First-principles data

Compound  Case  Method  Remark  Result
(101)-oriented alpha-cristobalite SiO2 with 4.9 Q3 Si-OH surface sites per nm²  band of the symmetric B-Cl stretch of Cl bonded to B (mixed with the skeletal bend at B bonded to two Cl and O; motion of the slab's own bonds; one mode per cell) at the reacting site after the step O-H* + BCl3 → O-BCl2* + HCl, 1.6 nm² per periodic cell  GGA-PBEsol  not checked against measurements; the product may have lower forms; less sure, as it couples to atoms that were held; rough, from few k-points  per-cell infrared absorption intensity summed over x and y in the surface plane 0.6 km/mol
a-InGaZnO4 with 6.9 surface OH sites per nm²  band of the torsion of OH bonded to Mo (mixed with the bend of OH bonded to Mo; one mode per cell) at the reacting site after the step O-MoO2Cl* + H2O → O-MoO2(OH)* + HCl (earlier: MoO2Cl2 binds at O-H and loses Cl as HCl), 1.2 nm² per periodic cell  GGA-PBEsol  not checked against measurements; one small patch, and a learned potential made the glass; the product may have lower forms  surface-normal component of the infrared intensity per cell 44 km/mol
a-Si3N4 with NH2 and NH surface densities of 4.3 and 4.3 nm⁻²  band of the symmetric Si-C stretch of CH3 bonded to Si (one mode per cell) at the reacting site after the step N-H* + SiMe3(NMe2) → N-SiMe3* + HNMe2, 1.2 nm² per periodic cell  r2SCAN+rVV10  not checked against measurements; one small patch, and a learned potential made the glass; the product may have lower forms; less sure, as it couples to atoms that were held  surface-normal component of the infrared intensity per cell 1.5 km/mol
bare Si(001)-2×1  band of the Ge-Si stretch of SiH2 bonded to Cl and Ge (mixed with the motion of the slab's own bonds; one mode per cell) at the reacting site after the step SiH3Cl(g) → SiH2Cl* + H* (at the two atoms of one dimer (bare Si and bare Ge)), 2.4 nm² per periodic cell  r2SCAN+rVV10  not checked against measurements; the product may have lower forms  surface-normal component of the infrared intensity per cell 0.3 km/mol
bare Mo(110)  band of the rock of CH2 bonded to C and three Mo (one mode per cell) at the reacting site before the step Et* + H* → C2H6 (earlier: C2H6 dissociates at a bond to H), 1.1 nm² cell  rev-vdW-DF2  not checked against measurements  surface-normal component of the infrared intensity per cell 0.0 km/mol
bare Ge(100), with buckled dimers (p(2×2))  band of the symmetric Si-C stretch of CH3 bonded to Si (one mode per cell) at the reacting site after the step SiMe3(NMe2) → SiMe3* + NMe2*, 1.3 nm² cell  rev-vdW-DF2  not checked against measurements; the product may have lower forms  surface-normal component of the infrared intensity per cell 4.6 km/mol
adsorbate-free Ir(111)  band of the C-C stretch of CH3 bonded to C (2 modes per cell) at the reacting site after the step ZnEt* → Zn* + Et* (earlier: ZnEt2 dissociates at its bond to Et), 1.0 nm² per periodic cell  r2SCAN+rVV10  not checked against measurements; noisy force constants; the product may have lower forms  surface-normal component of the infrared intensity per cell 1.7 km/mol
hydroxylated α-Al2O3(0001), with 15.3 bridging OH per nm²  band of the Al-O stretch of OH bonded to two Al (one mode per cell) at the reacting site after the step O-H* + RuCp2 → O-Ru(C5H5)* + CpH, 1.4 nm² cell  r2SCAN+rVV10  not checked against measurements; the product may have lower forms; less sure, as it couples to atoms that were held  surface-normal component of the infrared intensity per cell 1.0 km/mol
Ru(0001) covered by a quarter monolayer of hcp-hollow O in a (2×2) structure  band of the antisymmetric W-F stretch of F bonded to Ru and W (one mode per cell) at the reacting site after the step WF6 → WF5* + F*, 1.0 nm² per periodic cell  r2SCAN+rVV10  not checked against measurements; the product may have lower forms  surface-normal component of the infrared intensity per cell 1.4 km/mol